Simulation summary

At the r²SCAN level, Cu4Te5O12Cl4 (No. 85) shows a C11 of 61.7 GPa, a C12 of 31.4 GPa, a C13 of 37.9 GPa, a C33 of 141 GPa, a C44 of 21.4 GPa and a C66 of 15.1 GPa.

As measured, AgGaSiSe4 (orthorhombic) has a band gap of 2.42 eV (100 K). According to HSE, AgGaSiSe4 (No. 82) has a calculated bandgap energy of 2.80 eV.

According to r²SCAN+rVV10, Cs2Li2UTe4 (C2/m) has a mean Cs Bader volume of 40.0 Å3, a mean Li Bader volume of 4.0 Å3, a mean U Bader volume of 23.2 Å3 and a mean Te Bader volume of 51.5 Å3.

At the r²SCAN level, ordered Mg2.5Zn0.5Au (No. 55) shows a plasma energy ħω_p of 6.18 eV, an RMS Fermi velocity of 9.48 ×10⁵ m/s, a figure of merit ρ0λ of 12.9 ×10⁻¹⁶ Ω m², an ωp,min of 5.93 eV, a maximum Drude plasma frequency of 6.58 eV and a ρλ product along the best axis of 11.6 ×10⁻¹⁶ Ω m².

According to r²SCAN+U+rVV10, TlMo2O2Cl7 (No. 2) has an E_form of -1.26 eV per atom.

At the r²SCAN level, PrCo2Ga (P2/m) (remark: 4f moments left out) shows a d ln M/d ln V of 1.22 and a bulk modulus B of 82.3 GPa.

At the r²SCAN level, BaPt2Sb2 (P21/m) shows an absorption cross section per unit volume of a small sphere in water from 400 to 700 nm of 22 μm²/μm³ and an absorption cross section per unit volume of a small sphere in water from 700 to 1350 nm of 7.4 μm²/μm³.

At the r²SCAN+U level, SrMnNpO5 (No. 2) shows a manganese 3d occupation number per atom of 5.1, a Mn 3d-band center vs. VBM (occupied states) of -2.70 eV, a neptunium 6d occupation number per atom of 1.7, a Np 6d-band center vs. VBM (occupied states) of -4.37 eV, a neptunium 5f occupation number per atom of 3.6 and a Np 5f-band center vs. VBM (occupied states) of -2.38 eV.

According to r²SCAN, Hf6NiTe2 (No. 189) has a shear modulus of 70.0 GPa, a Young modulus of 178 GPa, a Poisson's ratio of 0.27, a ρ of 12.5 g/cm3, a bulk modulus B of 132 GPa and an AU of 0.05.

According to r²SCAN, Y2PS (No. 166) has a VLT (10 nm film) of 85 %, a hyperbolic spectral bandwidth Δ(ħω) of 0.00 eV and an average imaginary part of the interband relative permittivity (800–2500 nm) of 2.1.

At the r²SCAN level, TiAu2Zn2 (Cmcm) shows a Ti 3d projected DOS at the Fermi level (states/eV per Ti atom) of 1.42, an Au 5d projected DOS at the Fermi level (states/eV per Au atom) of 0.097 and a Zn 3d projected DOS at the Fermi level (states/eV per Zn atom) of 0.007.

According to r²SCAN, BaZnPb (No. 194) has a Zn–Pb nearest-neighbor distance of 2.77 Å and a Ba–Zn nearest-neighbor distance of 3.72 Å.

At the r²SCAN+rVV10 level, Ba6P2N (No. 14) shows a net magnetic moment μ of 0.11 μ_B/atom.

At the r²SCAN+rVV10 level, Ba2BiSnTe5 (No. 36) shows a cell volume per atom of 37.2 A^3/atom.

According to r²SCAN, Fe3Al2Si4 (No. 63) has a Vzz at the Al nucleus of 1.07 ×10²¹ V/m², a quadrupole asymmetry parameter for aluminum of 0.93, an abs(CQ) for Al of 3.81 MHz and a highest Al NQR frequency of 1.02 MHz.

At the r²SCAN level, Co10GaB3 (Fm-3m) shows a cobalt 3d occupation number per atom of 7.8, a mean energy of the filled cobalt 3d states measured from the Fermi level of -2.60 eV, a gallium 4s occupation number per atom of 1.2, a mean energy of the filled gallium 4s states measured from the Fermi level of -7.60 eV, a gallium 4p occupation number per atom of 2.6 and a mean energy of the filled gallium 4p states measured from the Fermi level of -4.10 eV.

At the r²SCAN level, TiTa3W4 (No. 71) shows a plasma energy ħω_p of 5.97 eV, an RMS Fermi velocity of 4.96 ×10⁵ m/s, a figure of merit ρ0λ of 7.38 ×10⁻¹⁶ Ω m², an ωp,min of 4.76 eV, a maximum Drude plasma frequency of 6.64 eV and a ρλ product along the best axis of 6.09 ×10⁻¹⁶ Ω m².

According to r²SCAN, Ca4Pd (No. 141) has an absorption cross section per unit volume of a small sphere in water from 400 to 700 nm of 67 μm²/μm³ and an absorption cross section per unit volume of a small sphere in water from 700 to 1350 nm of 5.2 μm²/μm³.

At the HSE level, CeNpBr6 (No. 12) shows a calculated bandgap energy of 3.38 eV.

According to r²SCAN, MgAg2Zn2Ga2 (No. 12) has a real part of the dielectric function at 633 nm of -22 and an imaginary part of the dielectric function at 633 nm of 18.

According to r²SCAN, La3Pd2PtSn3 (No. 189) has an imaginary part of the interband dielectric function at 0.5 eV of 14, an imaginary part of the interband dielectric function at 0.75 eV of 19, an imaginary part of the interband dielectric function at 1 eV of 28, an imaginary part of the interband dielectric function at 1.25 eV of 26, an imaginary part of the interband dielectric function at 1.5 eV of 29 and an imaginary part of the interband dielectric function at 2 eV of 22.

At the HSE level, Ni3(PO4)(P2O7) (P21/c) shows a calculated direct band gap of 1.02 eV.

According to r²SCAN, ordered Hf0.5Ti0.5Si2 (No. 38) has a density of states at the Fermi level with spin-orbit coupling of 0.19 per eV per atom and a cohesive energy including spin-orbit coupling of 5.42 eV per atom.

At the r²SCAN level, LaAmZr2O7 (No. 74) shows an E_above_hull of 2 meV per atom, an E_coh per atom of 7.08 eV per atom, a ρ of 7.26 g/cm3 and a DFT+SOC formation energy of -3.680 eV per atom.

At the r²SCAN level, Ti6FeCo5 (Cmmm) shows an E_form of -0.38 eV per atom.

At the r²SCAN level, Sc3HfZr4 (Pmn21) shows a C44 of 45.0 GPa, a C55 of 39.7 GPa and a C66 of 39.9 GPa.

At the r²SCAN level, Zr2Ti5NbCo2 (No. 127) shows an absorption cross section per unit volume of a small sphere in water from 400 to 700 nm of 12 μm²/μm³ and an absorption cross section per unit volume of a small sphere in water from 700 to 1350 nm of 3.9 μm²/μm³.

At the r²SCAN+rVV10 level, Sr2RuGa (No. 160) shows a shear modulus of 11.1 GPa, a Young modulus of 29.7 GPa, a Poisson's ratio of 0.34, a ρ of 4.46 g/cm3, a bulk modulus B of 25.3 GPa and an AU of 4.0.

At the r²SCAN level, HfTiON2 (No. 107) shows an energy offset between the first and second valence bands of 1.72 eV.

According to r²SCAN+rVV10, KCdAuS2 (No. 13) has a Vzz at the S nucleus of 6.10 ×10²¹ V/m², a quadrupole asymmetry parameter for sulfur of 0.31, an abs(CQ) for S of 10.2 MHz and a highest S NQR frequency of 5.21 MHz.

At the r²SCAN level, LaZn2GaGe (P4/nmm) shows a bulk modulus B of 81 GPa.

According to r²SCAN, MgZr4Pd5 (No. 123) has a Zr 4d projected DOS at the Fermi level (states/eV per Zr atom) of 1.47 and a Pd 4d projected DOS at the Fermi level (states/eV per Pd atom) of 0.29.